crystal, space group, method, DOS(EF) [per eV per atom]
Co2Pt, #71, DFT (r2SCAN), 0.98